First-principles data

crystal & system & functional & remark & result \\
\hline
bare (111)-oriented nickel surface & ordered monolayer of the phosphonic acid C12H27O3P (R-PO(OH)2 → RPO3H* + ½ H2, R = dodecyl) & BEEF-vdW on rev-vdW-DF2 geometries & not checked against measurements; a small difference, which magnifies errors & reaction energy per added molecule (on going from 3.21 to 3.85 per nm², negative if favourable) -0.9 eV; reaction energy per added molecule (on going from 3.85 to 4.81 per nm², negative if favourable) -2.8 eV \\
bare hexagonal La$_2$O$_3$(0001) & ordered monolayer of the phosphonic acid C6H7O3P (R-PO(OH)2 → RPO3H* + H*, R = phenyl, H* on a surface anion) & rev-vdW-DF2 & not checked against measurements; a small difference, which magnifies errors; at one density or more, protons moved, so the layer isn't quite the equation's product; at one density or more, includes a rearrangement of the surface & reaction energy per added molecule (on going from 2.99 to 3.74 per nm², negative if favourable) -3.6 eV; reaction energy per added molecule (on going from 3.74 to 4.99 per nm², negative if favourable) 0.0 eV \\
bare CoSi2(111), ending in a Si-Co-Si trilayer & ordered monolayer of the amine C6H7N (R-NH2 → RNH2*, R = phenyl) & rev-vdW-DF2 & not checked against measurements; a small difference, which magnifies errors; at one density or more, not every molecule is bonded to the surface & reaction energy per added molecule (on going from 3.28 to 4.10 per nm², negative if favourable) -0.5 eV \\
clean rutile GeO$_2$ (110) surface & ordered monolayer of the phosphonic acid C18H39O3P (R-PO(OH)2 → RPO3H* + H*, R = octadecyl, H* on a surface anion) & BEEF-vdW on rev-vdW-DF2 geometries & not checked against measurements; sensitive to the slab's thickness; a small difference, which magnifies errors; at one density or more, not every molecule is bonded to the surface; at one density or more, protons moved, so the layer isn't quite the equation's product & reaction energy per added molecule (on going from 3.74 to 4.20 per nm², negative if favourable) -2.4 eV \\
pristine (10$\bar{1}$0) surface of wurtzite ZnO & ordered monolayer of the phosphonic acid C6H6F9O3P (R-PO(OH)2 → RPO3H* + H*, R = 1H,1H,2H,2H-perfluorohexyl, H* on a surface anion) & BEEF-vdW on rev-vdW-DF2 geometries & not checked against measurements; a small difference, which magnifies errors & reaction energy per added molecule (on going from 1.99 to 2.39 per nm², negative if favourable) -4.1 eV; reaction energy per added molecule (on going from 2.39 to 2.98 per nm², negative if favourable) -3.8 eV \\
bare (111)-oriented silver surface & ordered monolayer of the carboxylic acid C3H6O2 (R-COOH → RCOO* + ½ H2, R = ethyl) & optB88-vdW on rev-vdW-DF2 geometries & not checked against measurements; a small difference, which magnifies errors & reaction energy per added molecule (on going from 3.97 to 4.63 per nm², negative if favourable) -0.6 eV; reaction energy per added molecule (on going from 4.63 to 5.56 per nm², negative if favourable) -0.7 eV \\
unmodified HfO$_2$(001) in the monoclinic phase & ordered monolayer of the sulfonic acid C10H5F17O3S (R-SO3H → RSO3* + H*, R = 1H,1H,2H,2H-perfluorodecyl, H* on a surface anion) & optB88-vdW on rev-vdW-DF2 geometries & not checked against measurements; the surface may rebuild to a lower form; a small difference, which magnifies errors; at one density or more, includes a rearrangement of the surface & reaction energy per added molecule (on going from 1.90 to 2.53 per nm², negative if favourable) -3.8 eV; reaction energy per added molecule (on going from 2.53 to 3.79 per nm², negative if favourable) -4.2 eV \\
bare (0001)-oriented ruthenium surface & ordered monolayer of the phosphonic acid C18H39O3P (R-PO(OH)2 → RPO3H* + ½ H2, R = octadecyl) & r2SCAN+rVV10 on rev-vdW-DF2 geometries & not checked against measurements; a small difference, which magnifies errors & reaction energy per added molecule (on going from 3.17 to 3.97 per nm², negative if favourable) -4.2 eV; reaction energy per added molecule (on going from 3.97 to 4.54 per nm², negative if favourable) -4.6 eV \\
uncoated GaN(10$\bar{1}$0) substrate & ordered monolayer of the sulfonic acid C6H6O3S (R-SO3H → RSO3* + H*, R = phenyl, H* on a surface anion) & optB88-vdW on rev-vdW-DF2 geometries & not checked against measurements; a small difference, which magnifies errors & reaction energy per added molecule (on going from 2.43 to 3.04 per nm², negative if favourable) -4.3 eV; reaction energy per added molecule (on going from 3.04 to 4.06 per nm², negative if favourable) -3.0 eV \\
adsorbate-free α-Al$_2$O$_3$(1$\bar{1}$02) & ordered monolayer of the alcohol C10H5F17O (R-OH → RO* + H*, R = 1H,1H,2H,2H-perfluorodecyl, H* on a surface anion) & r2SCAN+rVV10 on rev-vdW-DF2 geometries & not checked against measurements; a small difference, which magnifies errors & reaction energy per added molecule (on going from 2.05 to 2.74 per nm², negative if favourable) -1.6 eV; reaction energy per added molecule (on going from 2.74 to 3.08 per nm², negative if favourable) -3.2 eV \\
α-quartz SiO2(0001) with 9.7 geminal silanols per nm² & ordered monolayer of the aminosilane C10H12F5NSi (O-H* + R-SiMe2(NMe2) → O-SiMe2R* + HNMe2, R = pentafluorophenyl) & BEEF-vdW on rev-vdW-DF2 geometries & not checked against measurements; a small difference, which magnifies errors; at one density or more, includes a rearrangement of the surface & reaction energy per added molecule (on going from 2.44 to 3.25 per nm², negative if favourable) 1.8 eV \\
unmodified ZrO$_2$($\bar{1}$11) in the monoclinic phase & ordered monolayer of the thiol C11H25NS (R-SH → RS* + H*, R = 11-aminoundecyl, H* on a surface anion) & r2SCAN+rVV10 on rev-vdW-DF2 geometries & not checked against measurements; a small difference, which magnifies errors; at one density or more, protons moved, so the layer isn't quite the equation's product & reaction energy per added molecule (on going from 2.25 to 4.51 per nm², negative if favourable) -1.8 eV \\
uncoated NiAl(110) substrate & ordered monolayer of the phosphonic acid C18H39O3P (R-PO(OH)2 → RPO3* + H2, R = octadecyl) & optB88-vdW on rev-vdW-DF2 geometries & not checked against measurements; a small difference, which magnifies errors; at one density or more, the molecules pull a cation off the surface, and may etch it & reaction energy per added molecule (on going from 3.46 to 4.33 per nm², negative if favourable) -1.7 eV \\
bare (0001)-oriented cobalt surface & ordered monolayer of the phosphonic acid C12H27O3P (R-PO(OH)2 → RPO3H* + ½ H2, R = dodecyl) & BEEF-vdW on rev-vdW-DF2 geometries & not checked against measurements; a small difference, which magnifies errors & reaction energy per added molecule (on going from 3.81 to 4.76 per nm², negative if favourable) -3.7 eV \\
bare (111)-oriented iridium surface & ordered monolayer of the sulfonic acid C18H38O3S (R-SO3H → RSO3* + ½ H2, R = octadecyl) & r2SCAN+rVV10 on rev-vdW-DF2 geometries & not checked against measurements; a thicker slab probably binds a little more strongly; a small difference, which magnifies errors & reaction energy per added molecule (on going from 3.93 to 4.49 per nm², negative if favourable) -3.3 eV; reaction energy per added molecule (on going from 4.49 to 5.24 per nm², negative if favourable) -0.5 eV \\
uncoated TiN(100) substrate & ordered monolayer of the carboxylic acid C7H5F9O2 (R-COOH → RCOO* + ½ H2, R = 1H,1H,2H,2H-perfluorohexyl) & optB88-vdW on rev-vdW-DF2 geometries & not checked against measurements; a small difference, which magnifies errors & reaction energy per added molecule (on going from 2.80 to 3.20 per nm², negative if favourable) -3.6 eV; reaction energy per added molecule (on going from 3.20 to 3.74 per nm², negative if favourable) -3.1 eV \\
uncoated AlN(10$\bar{1}$0) substrate & ordered monolayer of the carboxylic acid C13H26O2 (R-COOH → RCOO* + H*, R = dodecyl, H* on a surface anion) & BEEF-vdW on rev-vdW-DF2 geometries & not checked against measurements; a small difference, which magnifies errors & reaction energy per added molecule (on going from 2.59 to 3.24 per nm², negative if favourable) -5.6 eV; reaction energy per added molecule (on going from 3.24 to 4.32 per nm², negative if favourable) -3.1 eV \\
bare tetragonal SrTiO3(001), TiO2-ended & ordered monolayer of the thiol C4H10S (R-SH → RS* + H*, R = butyl, H* on a surface anion) & rev-vdW-DF2 & not checked against measurements; a small difference, which magnifies errors; at one density or more, protons moved, so the layer isn't quite the equation's product & reaction energy per added molecule (on going from 3.30 to 4.95 per nm², negative if favourable) -1.4 eV \\
clean rutile TiO$_2$ (110) surface & ordered monolayer of the sulfonic acid C12H26O3S (R-SO3H → RSO3* + H*, R = dodecyl, H* on a surface anion) & r2SCAN+rVV10 on rev-vdW-DF2 geometries & not checked against measurements; sensitive to the slab's thickness; a small difference, which magnifies errors; at one density or more, not every molecule is bonded to the surface; at one density or more, protons moved, so the layer isn't quite the equation's product & reaction energy per added molecule (on going from 3.49 to 5.23 per nm², negative if favourable) -1.6 eV \\